Simulation summary

We ran r2SCAN on Be_i in silicon-I (charge +2, Td symmetry) and found that its average distance between the defect Be and its 4 neighbouring Si atoms in a supercell of 64 lattice sites sampled at a single k-point is 2.404 Å and its total magnetic moment (spin contribution) is 0 Bohr magnetons.